Simulation summary

GGA-PBEsol run on CoAuSb4 (P2/m), (110) surface, 6.3 Å film finished: work function = 4.52 eV
GGA-PBE run on HgTe (mercury telluride) (I-4m2), (100) slab, thickness t = 14.7 Å finished: work function = 4.43 eV [measured: HgTe (F-43m): work function = 5.9 eV]
GGA-PBEsol run on intermetallic HfSn, (11-20) surface slab, ~8 Å thick, outermost Hf replaced by Be finished: work function = 4.15 eV
GGA-PBE run on Ni2AuSn, (110) film, about 9 Å thick, with Bi for the outermost Sn finished: work function = 4.37 eV
PBE+D3(BJ) run on NbSSe (P-3m1), atomically thin sheet, 1-layer (remark: doubtful) finished: work function = 5.81 eV
r2SCAN meta-GGA run on TiMoSi4 (titanium molybdenum silicide) (F222), (110) slab, thickness t = 8.2 Å finished: work function = 4.29 eV
GGA-PBEsol run on SnCd2Se2Te (11-20) (P3m1), thickness t = 6.3 Å finished: work function = 4.62 eV
GGA-PBE run on HfTiSi2 (Pmn21), (100) surface, 5.6 Å film finished: work function = 3.94 eV
GGA-PBEsol run on L10 CoPt (110) (P4/mmm), thickness t = 9.4 Å finished: work function = 5.23 eV
GGA-PBEsol run on galena (PbS) (Fm-3m), (110) slab, thickness t = 10.4 Å finished: work function = 4.26 eV [measured: PbS (Fm-3m): work function = 4.8 eV]
DFT-LDA run on anti-CdI2-type Ti2O (P-3m1), (10-10) surface, 15.5 Å film finished: work function = 3.38 eV
r2SCAN meta-GGA run on ε-Cu3Sn (100) (Pmmn), thickness t = 6.4 Å finished: work function = 4.66 eV
GGA-PBE run on CaZrSi2 (calcium zirconium silicide), (010) surface slab, thickness ≈ 8 Å, indices referred to the ordered cell, La substituted for the outermost Ca finished: work function = 3.31 eV
rev-vdW-DF2 run on GaSb (gallium antimonide), (100) surface slab, approximately 11 Å thick finished: work function = 4.53 eV
GGA-PBEsol run on intermetallic NiPt (11-20) (P-6m2), thickness t = 5.4 Å finished: work function = 5.15 eV
GGA-PBEsol run on ZnIn2S4, Se substituting for S (next to 3 Zn) in a sheet, 1 in 16 (remark: doubtful) finished: work function = 6.57 eV
GGA-PBE run on Ni2GeSi (P21/m), (010) surface, 6.9 Å film finished: work function = 4.65 eV
RPBE run on Ag, (0001) surface slab, approximately 7 Å thick finished: work function = 4.38 eV
r2SCAN meta-GGA run on HfZrCO (R3m), (11-20) surface, 6.5 Å film finished: work function = 3.23 eV
r2SCAN meta-GGA run on Sr2CuO4 (I4/mmm), (001) surface, 18.3 Å film (remark: doubtful) finished: work function = 3.82 eV
GGA-PBE run on Ni2B (nickel boride) (I4/mcm), (101) slab, thickness t = 4.9 Å finished: work function = 4.94 eV
GGA-PBEsol run on rock-salt TiN (001), thickness t = 8.5 Å finished: work function = 2.90 eV [measured: TiN (Fm-3m): work function = 3.9 eV (device electrode)]
HSE06 hybrid DFT run on ordered Ta0.5Nb0.5P (100) (Imm2), thickness t = 6.6 Å finished: work function = 4.84 eV
DFT-LDA run on intermetallic CaIn2 (11-20) (P63/mmc), thickness t = 4.9 Å finished: work function = 3.52 eV